{"compound": "bare p(2×2) buckled-dimer (100) surface of silicon modified by adding 6.8 HCl per square nanometer", "system": "recoil ejection of Si2HCl3 from the surface, recoil: 23.22 eV to whole Si₂HCl₃, direction: outward normal, Si-Si bonds to surface: 2, depth of group's Si below highest atom: 3.16 Å, cell: 1.18 nm², temperature: 0 K, one trajectory", "method": "r²SCAN molecular dynamics", "magnetic moment within the Si2HCl3's atomic spheres (at 9.87 fs) [μB]": 0.00, "magnetic moment within the Si2HCl3's atomic spheres (at 20.24 fs) [μB]": 0.00, "magnetic moment within the Si2HCl3's atomic spheres (at 30.69 fs) [μB]": 0.00, "magnetic moment within the Si2HCl3's atomic spheres (at 41.23 fs) [μB]": 0.00, "magnetic moment within the Si2HCl3's atomic spheres (at 51.91 fs) [μB]": 0.00, "magnetic moment within the Si2HCl3's atomic spheres (at 64.59 fs) [μB]": 0.00}